First-principles data

gas-phase reaction ZnMe(OtBu) → ZnMe + OtBu by a collision-limit estimate on CCSD(T)//PBE0-D3(BJ) (remark: not checked against measurements) → upper-bound log10 k(p→∞) at 200 °C, with k in s⁻¹ -25.7, upper-bound log10 k(p→∞) at 300 °C, with k in s⁻¹ -18.0, upper-bound log10 k(p→∞) at 400 °C, with k in s⁻¹ -12.6
N2 O1 Si2, O knock-on, sinoite structure, axes c < b < a, bonded to 2 Si, 200-atom cell at 0 K, kicked along [0.31 -1 -0.4], 80° from pointing at a bonded neighbour, on a line that passes 0.8 Å from the N atom 4.1 Å ahead, one trajectory after a recoil of 13.1 eV by DFT (r2SCAN) (remark: not checked against measurements) → highest potential energy of any trajectory frame, referenced to the ideal crystal 11.26 eV
180° ferroelectric domain wall lying in the (10-10) plane of wurtzite Al0.583Ga0.417N, the zigzag inversion boundary IDB*, one random arrangement of 216 sites by PBEsol on r2SCAN+rVV10 geometries (remark: not checked against measurements) → DW energy 288 mJ/m², mean DW migration barrier, planar wall, per step 524 mJ/m²
Al1 N1 (P63mc, #186), IDB* configuration of the (10-10) inversion domain boundary, under 2% tensile biaxial strain in the plane by HSE06 on r2SCAN geometries (remark: not checked against measurements) → fault energy per unit area 167 mJ/m²
gaseous CCl2I⁺, singlet, cation of: dichloroiodomethyl radical by ωB97X-D3(BJ) → C partial atomic charge (Hirshfeld) 0.08 e, Hirshfeld (stockholder) charge of each Cl atom 0.25 e, I partial atomic charge (Hirshfeld) 0.41 e
V_O in TaN(001)/a-HfO2/TaN(001) with 4.8×10¹⁴ cm⁻² extra O, 2.0 Å from the electrode's outer plane at interface 1, at a site bonded to 2 Hf + 1 Ta, 8.0×10¹³ per cm² by hybrid DFT (HSE06) (remark: one site in one model; includes another atom's leaving its site; only metastable here; only its sign was checked against measurements) → ΔSBH for electrons (positive = increase in effective work function) -0.05 eV
clean Si(001)-2x1, one C in the nearest non-bonded like site of the top layer, reaction SiH4(g) → SiH3* + H* (dissociative adsorption) at the two atoms of one dimer (bare Si and bare Si), 2.36 nm² cell by r2SCAN+rVV10 → d(Si–Si) at the TS (bond formed) 2.83 angstrom, d(H–Si) at the TS (bond formed) 1.61 angstrom, R(Si-H) in the transition-state geometry, bond broken 1.70 angstrom, ν_i(TS), lower bound 155 1/cm
adsorbed RuCl4 on Ru(0001) by rev-vdW-DF2 → adsorption zero-point energy difference, adsorbed minus free state 0.03 eV, net charge of the adsorbed species by Bader analysis -1.13 e, work function change upon adsorption at one adsorbate per 1.02 nm² -0.20 eV, highest adsorbate normal-mode frequency (harmonic approximation) 282 1/cm
wurtzite GaN with Zn on 8.33% of the cation sites and Ti on 8.33% of the cation sites, (0001) film at +2% biaxial strain, one quasi-random Ga40Zn4Ti4N48 cell by HSE06 on r2SCAN+rVV10 geometries (remark: this method missed its lab check) → theoretical bandgap (counting any defect levels) 2.9 eV
beta-Ga2O3, Na atom occupying a Ga lattice site (Na_Ga), charge -1, spin 1/2, on the Ga site with 6 O at a mean 2.00 Å, about C1 symmetry, nucleus: Na with 6 O at 2.11 to 2.28 Å, part of the defect, 2.28 Å from the atom with the most spin by DD-PBE0 on HSE06 geometries → sodium-23 electric quadrupole coupling constant eQV_zz/h 4.29 MHz, Voronoi spin population of the atom 0.004 electrons
water-induced splitting of the Si–N linkage of Si(NH2)2F-NHSiH3 (a molecular model of silicon nitride) in aqueous media, 6 further explicit waters, in pure water, associative path by PBE0-D3(BJ)/SMD//B3LYP-D4 (remark: this method missed its lab check; the change with temperature is unreliable; ωB97M-V's Si-N barriers are far below those from measured etch rates) → log10 of the reaction rate per bond in 1/s from the Eyring equation for pure water at 80 °C 4.3, log10 of the reaction rate per bond in 1/s from the Eyring equation for pure water at 160 °C 3.8
the aqueous cleavage of the Si-Si bond of Si(SiH3)F2-SiH3 (a cluster model of silicon) by water, 3 further explicit waters, in pure water, an alternative to the lowest path found, associative path by PBE0-D3(BJ)/SMD//B3LYP-D4 (remark: this method missed its lab check) → ΔG‡ at 25 °C (maximum rise in G from the reactants or any prior minimum) 80.6 kJ mol⁻¹
reaction Ir(C2H4)2Cp(g) + 6 chd(g) → Ir(s) + 7 C6H6(g) + 7/2 H2(g) + 3 CH4(g), chd: 1,3-cyclohexadiene by ωB97M-V with measured sublimation enthalpies (remark: this method missed its lab check) → ΔH_298K for the reaction -5.41 eV
gas-phase electron-impact dissociative ionization PS + e⁻ → S⁺ + P + 2e⁻ by CCSD(T)//ωB97X-D3(BJ) (remark: not checked against measurements) → 0 K thermochemical threshold energy 14.58 eV
F-43m SiGe host with nitrogen incorporated at 0.926% of the silicon lattice positions (2.2×10²⁰ cm⁻³), ordered alloy, periodic array of neutral dopants, at the undoped r2SCAN lattice, no spin-orbit coupling by LAK on r2SCAN geometries (remark: not checked against measurements) → E_V(doped) − E_V(undoped) with the host cores aligned -0.016 eV, unfolded weight at the valence band edge E_v 98 %, VBM weight on N 0.5 %, minority-spin VBM minus majority-spin VBM 0.003 eV, CBM shift upon doping, with host-core alignment 0.015 eV, retained spectral weight at the conduction band minimum (CBM) 93 %
bare wurtzite ZnO(10-10), ordered monolayer of the phosphonic acid C8H19O3P (R-PO(OH)2 → RPO3H* + H*, R = octyl, H* on a surface anion) by optB88-vdW on rev-vdW-DF2 geometries (remark: this kind of calculation missed its lab check; at one density or more, a proton has passed between the heads, so the equation gives their average form; at one density or more, protons moved, so the layer isn't quite the equation's product) → grafting density σ with minimum energy per molecule (σ = 2.39, 2.98 or 3.98) 2.98 molecules/nm²